DFT results

Formula  Symmetry  System  Method  Remark  Result
antimony interstitial in amorphous Ta2N  -  largest-void insertion with ionic relaxation, mean of the per-site values  DFT (r2SCAN)  not checked against measurements; a learned potential made the glass; an estimate, as the glass settled further at some sites  insertion energy relative to bulk Sb 0.66 eV
ZrC  #225  Cr interstitial defect (Cr_i)  RPBE on r²SCAN geometries  not checked against measurements  heat of solution of Cr from bulk chromium 5.88 eV
NbN  #187  Fe-on-Nb substitution (Fe_Nb), chemical potentials bounded by the elemental phases or spontaneous vacancy formation, competing compounds not considered  RPBE on r²SCAN geometries  not checked against measurements  Fe impurity formation energy in the Nb-rich limit, referenced to bulk Fe 2.56 eV; Fe impurity formation energy in the N-rich limit, referenced to bulk Fe 0.65 eV
RhAl  #221  Si-on-Al substitution (Si_Al)  optB86b-vdW on r²SCAN geometries  not checked against measurements  Si impurity formation energy, referenced to bulk Si and bulk Al 1.04 eV